Relaxed structures from a DFT study of Fe on Ga's site at the As core of the perfect 60° dislocation in GaAs (F-43m)

They can include metastable forms and reference structures, such as a clean host or a free molecule. Learned potentials proposed many of the starting structures, and made any amorphous part.

The defect in the dipole's cell (As288FeGa287, net moment 3 μB), relaxed in r2SCAN:
576
Lattice="18.9511 -19.7375 -0.8986 22.6495 19.7375 0.508 0 0 16.0337" pbc="T T T"
As 24.827 -0.433 -0.219
As 23.02 -3.708 0.02
Ga 18.346 -2.88 0.011
Ga 25.325 -2.869 0.021
Ga 23.185 -6.171 0.143
As 16.11 -3.754 0.098
As 20.649 -16.861 0.199
Ga 23.028 -16.023 0.197
As 23.194 -13.557 0.229
Ga 25.557 -12.762 0.249
As 25.611 -10.271 0.23
Ga 20.933 -9.453 0.217
As 20.879 -6.993 0.162
As 27.961 -6.915 0.21
Ga 16.277 -6.193 0.217
As 30.34 -3.432 0.19
Ga 11.653 -3.035 0.202
Ga 16.129 -16.041 0.256
As 16.283 -13.589 0.314
Ga 18.586 -12.743 0.256
As 18.63 -10.288 0.258
Ga 27.955 -9.433 0.275
Ga 30.303 -5.989 0.273
Ga 14.082 -9.503 0.376
As 14.031 -7.086 0.378
As 11.791 -10.295 0.496
Ga 32.88 -2.738 0.489
Ga 9.491 -6.348 0.594
As 7.176 -7.039 0.702
As 9.479 -3.95 0.697
As 40.432 -0.439 0.652
As 33.507 -0.318 0.73
Ga 35.918 0.444 0.684
As 36.466 2.866 0.827
Ga 5.18 -2.853 0.858
Ga 34.448 7.038 0.948
As 5.751 -0.433 1.049
Ga 1.204 0.441 1.035
Ga 32.141 3.966 0.999
As 32.135 6.355 1.049
Ga 8.182 0.385 1.084
As 8.838 2.782 1.13
As 29.905 3.108 1.137
Ga 29.823 10.287 1.149
Ga 27.567 7.077 1.232
As 27.53 9.499 1.245
Ga 11.386 3.506 1.281
As 11.315 6.039 1.27
As 25.318 6.19 1.348
Ga 13.661 6.933 1.331
As 13.662 9.453 1.278
Ga 16.006 10.276 1.348
Ga 22.975 10.28 1.343
Ga 25.335 13.589 1.327
Ga 25.448 3.745 1.41
As 18.406 6.151 1.409
Ga 20.711 6.981 1.401
As 20.671 9.444 1.372
As 23.031 12.738 1.37
As 16.067 12.764 1.351
Ga 18.428 13.558 1.39
As 18.625 16.022 1.449
As 25.51 16.043 1.405
As 16.248 2.829 1.468
As 23.214 2.862 1.507
Ga 18.548 3.683 1.496
Ga 21 16.862 1.454
As 14.466 -0.576 1.635
Ga 16.68 0.381 1.698
Ga 23.629 0.424 1.745
As 21.377 -0.439 1.774
As 28.275 -0.357 1.777
As 19.527 -3.719 2.035
Ga 21.801 -2.881 1.997
As 26.608 -3.654 2.069
Ga 14.949 -2.941 2.097
Ga 28.952 -2.769 2.123
Ga 30.271 0.904 2.065
As 17.207 -16.888 2.247
Ga 19.542 -16.024 2.211
Ga 22.045 -12.733 2.234
As 22.098 -10.268 2.224
Ga 24.428 -9.452 2.225
As 17.427 -7.015 2.223
As 24.393 -6.975 2.164
Ga 19.705 -6.172 2.16
Ga 26.719 -6.134 2.19
As 19.716 -13.565 2.252
Ga 15.189 -12.74 2.334
As 29.12 -10.306 2.302
Ga 17.49 -9.46 2.267
As 31.479 -6.883 2.308
As 12.724 -3.8 2.285
As 15.21 -10.308 2.364
Ga 12.861 -6.228 2.36
Ga 10.644 -9.515 2.518
Ga 33.857 -6.12 2.451
As 34.018 -3.636 2.5
As 10.616 -7.112 2.574
Ga 36.455 -2.863 2.56
Ga 6.085 -6.206 2.733
As 36.974 -0.433 2.676
Ga 39.357 0.418 2.664
As 6.178 -3.773 2.831
Ga 8.481 -3.085 2.765
Ga 32.574 0.73 2.777
Ga 35.467 3.787 2.851
As 35.545 6.208 2.931
As 2.288 -0.416 3.027
As 33.176 3.084 2.972
As 9.108 -0.726 3.056
Ga 4.672 0.436 3.053
As 5.213 2.866 3.095
Ga 7.659 3.63 3.135
Ga 31 7.117 3.076
As 30.97 9.519 3.131
Ga 28.764 3.905 3.159
As 7.764 6.12 3.162
As 28.722 6.312 3.218
As 12.684 2.713 3.332
Ga 10.141 6.907 3.252
As 24.117 9.457 3.339
Ga 12.492 10.324 3.262
Ga 26.399 10.307 3.266
As 26.435 12.743 3.312
As 26.6 2.915 3.42
Ga 15.002 3.639 3.435
As 14.884 6.126 3.361
As 21.884 6.161 3.41
Ga 17.21 6.969 3.4
Ga 24.163 7.008 3.355
As 17.183 9.446 3.361
Ga 19.512 10.265 3.376
As 19.575 12.73 3.391
Ga 21.905 13.564 3.384
As 22.103 16.021 3.447
Ga 24.438 16.889 3.425
Ga 13.207 0.25 3.512
As 19.766 2.858 3.527
Ga 22.039 3.704 3.494
As 17.907 -0.445 3.749
Ga 20.164 0.412 3.734
Ga 27.047 0.5 3.73
As 24.828 -0.431 3.792
As 23.021 -3.707 4.029
Ga 18.337 -2.879 4.013
Ga 25.326 -2.867 4.03
As 16.102 -3.763 4.112
As 20.652 -16.862 4.204
Ga 23.032 -16.025 4.203
As 23.195 -13.558 4.237
As 25.612 -10.273 4.24
Ga 20.933 -9.452 4.226
As 20.879 -6.992 4.171
As 27.961 -6.916 4.22
Ga 16.272 -6.2 4.229
Ga 23.185 -6.17 4.152
As 30.34 -3.433 4.198
Ga 16.129 -16.042 4.263
As 16.284 -13.59 4.321
Ga 25.559 -12.764 4.261
Ga 18.585 -12.741 4.263
As 18.629 -10.286 4.266
Ga 27.957 -9.435 4.288
Ga 30.303 -5.99 4.282
Ga 14.069 -9.47 4.365
As 14.005 -7.043 4.352
Ga 11.663 -3.029 4.365
As 11.176 -0.653 4.394
As 11.787 -10.284 4.501
Ga 32.879 -2.738 4.497
Ga 9.478 -6.365 4.609
As 7.167 -7.049 4.716
As 9.483 -3.981 4.73
As 40.435 -0.44 4.655
As 33.505 -0.318 4.737
Ga 35.916 0.444 4.69
As 36.465 2.866 4.835
Ga 5.184 -2.857 4.863
Ga 8.175 0.336 5.046
Ga 1.207 0.44 5.035
Ga 32.142 3.97 5.007
Ga 34.448 7.046 4.954
As 5.74 -0.443 5.055
As 8.839 2.75 5.14
As 29.906 3.11 5.145
As 32.135 6.359 5.057
Ga 27.564 7.075 5.24
Ga 29.819 10.281 5.158
Ga 11.375 3.453 5.294
As 11.322 6.005 5.271
Ga 13.658 6.924 5.342
As 13.661 9.447 5.287
As 27.527 9.495 5.254
Ga 25.338 13.588 5.333
Ga 25.445 3.743 5.418
As 18.408 6.153 5.419
As 25.316 6.188 5.356
Ga 20.713 6.983 5.41
As 20.673 9.444 5.38
Ga 16.005 10.272 5.356
Ga 22.977 10.281 5.351
As 23.033 12.737 5.377
As 16.066 12.761 5.359
Ga 18.427 13.556 5.398
As 25.514 16.04 5.409
As 16.258 2.836 5.488
As 23.211 2.861 5.515
Ga 18.559 3.687 5.509
As 18.625 16.02 5.457
Ga 21 16.861 5.46
As 14.457 -0.533 5.652
Ga 16.69 0.389 5.711
As 21.363 -0.439 5.78
As 28.278 -0.355 5.785
Ga 23.62 0.423 5.752
As 19.52 -3.717 6.039
Ga 21.796 -2.88 6.002
As 26.609 -3.653 6.076
Ga 14.941 -2.93 6.099
Ga 28.954 -2.768 6.132
Ga 30.273 0.906 6.075
Ga 19.541 -16.024 6.214
Ga 22.044 -12.733 6.24
As 22.099 -10.268 6.231
Ga 24.428 -9.451 6.232
As 17.424 -7.016 6.233
As 24.394 -6.975 6.171
Ga 19.701 -6.171 6.165
Ga 26.72 -6.132 6.198
As 17.207 -16.89 6.252
As 19.716 -13.566 6.258
Ga 15.186 -12.732 6.333
As 29.122 -10.322 6.309
Ga 17.488 -9.462 6.275
As 31.478 -6.887 6.316
As 15.203 -10.296 6.353
Ga 12.877 -6.276 6.388
As 12.757 -3.865 6.359
Ga 10.642 -9.521 6.531
Ga 33.856 -6.123 6.458
As 34.016 -3.637 6.507
As 10.616 -7.123 6.587
Ga 36.452 -2.864 6.566
Ga 6.078 -6.208 6.746
As 36.973 -0.434 6.681
Ga 39.355 0.416 6.666
As 6.168 -3.777 6.844
Ga 8.471 -3.09 6.782
Ga 32.577 0.731 6.786
Ga 35.468 3.789 6.858
As 35.544 6.212 6.936
As 2.278 -0.418 7.031
As 33.177 3.086 6.979
As 9.067 -0.725 7.096
Ga 4.659 0.435 7.051
As 5.212 2.862 7.102
Ga 7.662 3.615 7.143
Ga 30.999 7.114 7.085
As 30.968 9.515 7.14
Ga 28.763 3.903 7.166
As 7.766 6.109 7.169
As 28.721 6.31 7.226
Ga 10.146 6.882 7.257
As 24.115 9.455 7.348
Ga 12.49 10.318 7.271
Ga 26.397 10.304 7.275
As 26.43 12.74 7.322
As 12.673 2.705 7.354
As 26.599 2.914 7.428
As 14.881 6.122 7.372
As 21.883 6.159 7.42
Ga 17.208 6.965 7.41
Ga 24.162 7.006 7.364
As 17.181 9.443 7.37
Ga 19.51 10.263 7.384
As 19.574 12.728 7.399
Ga 21.904 13.562 7.391
Ga 24.439 16.887 7.428
Ga 13.162 0.245 7.543
As 19.766 2.857 7.54
Ga 14.995 3.635 7.452
Ga 22.04 3.703 7.505
As 22.102 16.02 7.453
Ga 20.157 0.411 7.746
Ga 27.046 0.499 7.735
As 17.894 -0.446 7.766
As 24.827 -0.432 7.796
As 23.02 -3.708 8.034
Ga 18.34 -2.881 8.024
Ga 25.325 -2.868 8.036
As 16.103 -3.751 8.119
As 20.647 -16.862 8.209
Ga 23.025 -16.023 8.205
As 23.193 -13.557 8.242
As 25.611 -10.274 8.245
Ga 20.933 -9.454 8.232
As 20.879 -6.993 8.175
As 27.961 -6.917 8.225
Ga 16.272 -6.195 8.237
Ga 23.185 -6.171 8.158
As 30.341 -3.433 8.206
Ga 16.129 -16.043 8.267
As 16.283 -13.59 8.321
Ga 25.557 -12.766 8.265
Ga 18.586 -12.745 8.27
As 18.63 -10.29 8.272
Ga 27.956 -9.436 8.289
Ga 30.303 -5.99 8.289
Ga 14.078 -9.499 8.377
As 14.023 -7.08 8.369
Ga 11.648 -3.043 8.386
As 11.139 -0.674 8.435
As 11.789 -10.293 8.511
Ga 32.88 -2.738 8.505
Ga 9.475 -6.374 8.621
As 7.164 -7.055 8.725
As 9.47 -3.992 8.747
As 40.425 -0.44 8.661
As 33.509 -0.318 8.745
Ga 35.92 0.444 8.699
As 36.466 2.866 8.841
Ga 5.17 -2.861 8.873
Ga 1.192 0.442 9.036
Ga 32.141 3.966 9.015
Ga 34.448 7.039 8.963
As 5.694 -0.444 9.065
Ga 8.118 0.318 9.079
As 32.135 6.354 9.065
As 8.821 2.732 9.158
As 29.905 3.106 9.152
Ga 27.564 7.072 9.248
Ga 29.816 10.275 9.167
Ga 11.361 3.426 9.324
As 11.319 5.989 9.287
As 13.658 9.442 9.295
As 27.524 9.492 9.263
Ga 25.332 13.584 9.342
Ga 25.446 3.742 9.427
As 18.404 6.149 9.429
As 25.315 6.187 9.364
Ga 13.653 6.918 9.354
Ga 20.71 6.979 9.419
As 20.669 9.441 9.388
Ga 16.003 10.269 9.365
Ga 22.974 10.278 9.359
As 23.028 12.735 9.386
As 16.065 12.759 9.367
Ga 18.425 13.555 9.405
As 25.504 16.036 9.419
As 16.25 2.829 9.502
As 23.212 2.86 9.524
Ga 18.553 3.682 9.52
As 18.621 16.019 9.463
Ga 20.995 16.86 9.465
As 14.414 -0.536 9.703
Ga 16.663 0.378 9.73
As 21.372 -0.441 9.783
As 28.276 -0.357 9.792
Ga 23.625 0.422 9.757
As 19.529 -3.719 10.045
Ga 21.803 -2.882 10.009
As 26.608 -3.655 10.084
Ga 14.947 -2.931 10.116
Ga 28.952 -2.769 10.139
Ga 30.272 0.902 10.081
Ga 19.541 -16.026 10.224
Ga 22.044 -12.735 10.248
As 22.097 -10.269 10.239
Ga 24.427 -9.452 10.239
As 17.431 -7.02 10.235
As 24.393 -6.976 10.178
Ga 19.707 -6.174 10.172
Ga 26.719 -6.135 10.204
As 17.205 -16.887 10.261
As 19.715 -13.568 10.267
Ga 15.191 -12.749 10.341
As 29.119 -10.311 10.312
Ga 17.492 -9.466 10.281
As 31.479 -6.884 10.324
As 12.773 -3.905 10.346
As 15.214 -10.319 10.361
Ga 12.88 -6.312 10.391
Ga 10.641 -9.533 10.54
Ga 33.857 -6.121 10.467
As 34.018 -3.636 10.516
As 10.613 -7.135 10.598
Ga 36.455 -2.863 10.576
As 36.976 -0.433 10.692
Ga 39.359 0.418 10.68
Ga 6.074 -6.214 10.753
Ga 8.461 -3.085 10.793
Ga 32.576 0.729 10.793
As 6.162 -3.783 10.851
Ga 35.467 3.785 10.867
As 35.545 6.206 10.945
As 2.248 -0.417 11.037
Ga 4.61 0.446 11.047
As 33.176 3.083 10.987
As 9.044 -0.726 11.122
As 5.197 2.866 11.105
Ga 7.648 3.62 11.149
Ga 30.998 7.108 11.093
As 30.966 9.508 11.148
Ga 28.763 3.9 11.175
As 7.76 6.114 11.175
As 28.719 6.306 11.234
Ga 10.138 6.898 11.255
Ga 12.489 10.321 11.277
Ga 26.394 10.302 11.283
As 26.426 12.737 11.33
As 12.666 2.687 11.399
As 26.599 2.912 11.436
As 14.877 6.118 11.382
As 21.883 6.159 11.428
Ga 17.205 6.963 11.42
Ga 24.161 7.005 11.372
As 17.179 9.441 11.378
As 24.113 9.454 11.356
Ga 19.508 10.261 11.393
As 19.571 12.727 11.407
Ga 21.899 13.561 11.399
Ga 24.423 16.886 11.433
As 19.767 2.857 11.55
Ga 14.99 3.629 11.471
Ga 22.039 3.703 11.513
As 22.092 16.019 11.461
Ga 13.275 0.257 11.711
Ga 20.169 0.412 11.746
Ga 27.046 0.497 11.744
As 17.915 -0.448 11.763
As 24.827 -0.433 11.804
As 23.021 -3.709 12.044
Ga 18.352 -2.881 12.029
Ga 25.325 -2.869 12.045
As 16.121 -3.763 12.119
As 20.647 -16.862 12.222
Ga 23.025 -16.025 12.217
Ga 20.933 -9.454 12.242
As 20.88 -6.994 12.186
As 27.961 -6.916 12.233
Ga 16.282 -6.204 12.241
Ga 23.185 -6.172 12.167
As 30.34 -3.433 12.214
Ga 16.13 -16.042 12.281
As 16.283 -13.59 12.337
As 23.193 -13.558 12.253
Ga 25.557 -12.763 12.272
Ga 18.586 -12.745 12.279
As 18.63 -10.289 12.282
As 25.61 -10.272 12.254
Ga 27.955 -9.435 12.297
Ga 30.303 -5.989 12.297
Ga 14.086 -9.523 12.38
As 14.04 -7.111 12.364
Ga 11.688 -3.179 12.392
As 11.79 -10.298 12.52
Ga 32.88 -2.738 12.514
As 11.207 -0.804 12.468
Ga 9.469 -6.391 12.632
As 7.157 -7.066 12.732
As 40.431 -0.439 12.677
Ga 35.919 0.443 12.708
As 9.462 -4.008 12.75
As 33.508 -0.318 12.754
Ga 5.152 -2.859 12.867
As 36.466 2.865 12.851
As 5.65 -0.433 13.05
Ga 32.141 3.965 13.024
Ga 34.448 7.035 12.973
Ga 8.039 0.339 13.055
Ga 1.202 0.441 13.061
As 32.134 6.353 13.074
As 8.805 2.737 13.155
As 29.905 3.106 13.162
Ga 29.813 10.266 13.174
As 11.308 6.022 13.281
Ga 27.562 7.068 13.256
As 13.658 9.449 13.302
As 27.52 9.487 13.271
Ga 25.329 13.585 13.349
Ga 11.355 3.481 13.351
Ga 25.445 3.74 13.435
As 18.407 6.154 13.437
As 25.313 6.185 13.373
Ga 13.651 6.927 13.36
Ga 20.712 6.983 13.427
As 20.67 9.444 13.397
Ga 16.004 10.272 13.373
Ga 22.974 10.279 13.368
As 23.026 12.735 13.393
As 16.066 12.761 13.376
Ga 18.426 13.556 13.415
As 25.491 16.038 13.422
As 16.257 2.834 13.512
As 23.212 2.859 13.532
Ga 18.553 3.688 13.529
As 18.624 16.021 13.474
Ga 20.999 16.862 13.479
Ga 16.714 0.382 13.732
As 14.491 -0.506 13.801
As 21.37 -0.441 13.793
As 28.276 -0.357 13.801
Ga 23.624 0.421 13.766
Ga 21.8 -2.882 14.02
As 19.527 -3.718 14.058
As 26.608 -3.655 14.093
Ga 14.971 -2.913 14.1
Ga 28.952 -2.769 14.148
Ga 30.272 0.902 14.091
Ga 19.541 -16.024 14.236
As 22.098 -10.269 14.249
Ga 24.427 -9.452 14.248
As 17.429 -7.019 14.249
As 24.393 -6.976 14.188
Ga 19.705 -6.172 14.183
Ga 26.719 -6.134 14.214
As 17.206 -16.888 14.272
As 19.715 -13.566 14.277
Ga 22.044 -12.734 14.258
As 29.119 -10.308 14.324
Ga 17.491 -9.465 14.292
As 31.479 -6.883 14.333
As 12.841 -3.984 14.341
Ga 15.189 -12.74 14.358
As 15.209 -10.309 14.384
Ga 12.912 -6.374 14.394
Ga 10.64 -9.535 14.549
Ga 33.857 -6.12 14.475
As 34.018 -3.636 14.525
As 10.624 -7.137 14.602
Ga 36.455 -2.863 14.586
As 36.974 -0.433 14.702
Ga 39.357 0.418 14.691
Ga 6.061 -6.229 14.757
As 6.114 -3.8 14.849
Ga 8.401 -3.122 14.778
Ga 32.576 0.729 14.802
Ga 35.468 3.785 14.876
As 33.176 3.084 14.997
As 35.545 6.207 14.956
As 8.86 -0.728 15.077
As 2.277 -0.416 15.06
Ga 4.656 0.443 15.087
As 5.203 2.869 15.121
Ga 7.647 3.626 15.146
Ga 30.998 7.108 15.102
As 11.29 -0.793 15.174
Ga 28.762 3.901 15.184
As 7.761 6.118 15.184
As 28.719 6.307 15.243
As 30.966 9.508 15.157
Ga 10.139 6.903 15.265
Ga 12.49 10.324 15.286
Ga 26.391 10.296 15.292
As 26.415 12.73 15.337
As 12.628 2.704 15.369
As 26.599 2.913 15.445
As 14.88 6.124 15.384
As 21.883 6.159 15.436
Ga 17.205 6.968 15.426
Ga 24.161 7.004 15.381
As 17.182 9.446 15.386
As 24.111 9.451 15.365
Ga 19.511 10.264 15.401
As 19.574 12.73 15.416
Ga 21.903 13.563 15.409
Ga 14.95 3.629 15.459
Ga 22.04 3.704 15.521
As 22.101 16.021 15.473
Ga 24.435 16.889 15.45
As 19.769 2.857 15.555
Fe 13.25 0.358 15.731
As 17.928 -0.447 15.784
Ga 20.177 0.412 15.765
Ga 27.045 0.498 15.753
